Formula  Space group  Case  Theory  Remark  Result
B-substituted 4H-SiC (P63mc, 2.78% of Si atoms replaced, dopant density 1.3×10²¹ cm⁻³)  -  uncharged dopants in a regular array, each on a hexagonal site next to 4 carbon atoms, r2SCAN lattice as before doping, 3m symmetry at the dopant, SOC ignored  TASK on r2SCAN geometries  not checked against measurements; another form is close in energy, and other methods may prefer it  Fermi level below the valence band edge (undoped host with as many holes in rigid bands) 0.204 eV; density of states at the Fermi level (undoped host with as many holes in rigid bands) 9.8e+21 per eV per cm³
single Ru adatom at the triangular-microfacet B-type step edge of Ru(0001), Sn-substituted at every third edge site  -  -  PBEsol  the same calculation in r2SCAN+rVV10 missed its lab check on metal adatoms; functionals disagree on its spin; the added element's arrangement is assumed  adsorption energy at the step's foot, from the free atom (negative if bound) -6.789 eV
Cu(110) + 2.8 O/nm² (adsorbed on the bare surface)  -  0.72 nm² supercell  r2SCAN+rVV10  a rebuilt layer, which a real surface needn't reach; from a provisional projection  mean O-Cu ICOHP (added O bonded to 4 Cu) -2.33 eV; mean O-Cu bond order ICOBI (added O bonded to 4 Cu) 0.28
amorphous In-Ga-Zn oxide (In:Ga:Zn = 2:1:1)  -  O atom (bonded to 1 In and 2 Ga; 3.42 Å from the defect) at interstitial H (charge -1; as H on metal; nearest metals Zn at 1.6 Å, Zn at 1.7 Å, In at 2.6 Å, Ga at 2.9 Å and Zn at 3.2 Å)  r2SCAN  such values missed their lab check; a learned potential made the glass; usually not the lowest form at this charge; includes a lasting rearrangement of the glass  quadrupole coupling C_Q of ¹⁷O 5.05 MHz; field-gradient asymmetry η 0.53
•C≡Si_3 centre near the polar-face 4H-SiC/SiO2 interface  -  0.8 Å into the 4H-SiC from interface 2, the C face, (000-1), of 4H-SiC against SiO2, total charge -1, reaction: C-H + H in a bond of the channel → bare C + H2  HSE06  one path at one site in one model; this method missed its lab check  forward barrier 1.15 eV; reverse barrier 0.90 eV; reaction energy (final less initial state) 0.24 eV
ScAl2  Fd-3m  off-center C on the Al site  PBEsol + defect scattering theory  not checked against measurements  residual resistivity in the dilute limit 23.2 μΩ cm per at.%
gas-phase reaction BH2Br → BBr + H2  -  -  transition-state theory on CCSD(T)//PBE0-D3(BJ) with Lindemann falloff  the same calculation in ωB97M-V missed its lab check on main-group rates  log10 of the rate constant in s⁻¹ (300 °C, in 100 Pa of N2) -22.6
gas-phase reaction SiH2Me2 + NH3 → SiH2Me(NH2) + CH4  -  -  PBE0-D3(BJ)  -  magnitude of the transition state's imaginary frequency 1085 cm-1; N-H distance in the transition state (breaking bond) 1.153 Å; Si-C distance in the transition state (breaking bond) 2.384 Å; C-H distance in the transition state (forming bond) 1.577 Å; Si-N distance in the transition state (forming bond) 1.882 Å
gaseous GaEt3  -  name: triethylgallium (TEGa)  B2GP-PLYP-D3(BJ)//ωB97X-D3(BJ)  -  vertical ionization energy 8.77 eV
Si(100)-(2×1), with one H on each dimer atom  -  etch step (*Ge)2(*SiH)SiH + H2O2(g) → (*Ge)2SiH(OH) + *SiH(OH) (H2O2 breaking the Si-Si dimer bond; Ge in place of two of the site's Si neighbours), 1.18 nm² cell  r2SCAN+rVV10  not checked against measurements  adsorption energy before reaction (negative if bound) -0.26 eV; reaction energy (from the separated reactants to the product, at the best site found) -5.33 eV
a-InGaZnO (In:Ga:Zn = 2:2:1)  -  O atom (bonded to 1 In and 2 Ga; 3.42 Å from the defect) at interstitial H (charge -1; as H on metal; nearest metals In at 1.9 Å, In at 2.0 Å, In at 2.2 Å, Zn at 2.9 Å and Ga at 3.2 Å)  LAK on r2SCAN geometries  such values missed their lab check; a learned potential made the glass; usually not the lowest form at this charge  quadrupole coupling C_Q of ¹⁷O 5.33 MHz
a-InGaZnO (In:Ga:Zn = 4:2:3)  -  O atom (bonded to 2 In, 1 Ga and 1 Zn; 3.73 Å from the defect) at interstitial H (charge -1; as H on metal; nearest metals In at 1.8 Å, In at 2.0 Å, Ga at 2.1 Å, In at 2.6 Å and In at 3.5 Å)  HSE06 on r2SCAN geometries  such values missed their lab check; a learned potential made the glass; usually not the lowest form at this charge  quadrupole coupling C_Q of ¹⁷O 2.75 MHz